Crystal	Space group	System	Method	Result
NiAlPb	F-43m	-	HSEsol	calculated band gap 0.00 eV
Al3Se2S	C2/m	C2/m order	DFT-r2SCAN	density of states within about 0.4 eV of the Fermi level 0.377 states/eV per atom; energy relative to the Immm order 2.019 meV/atom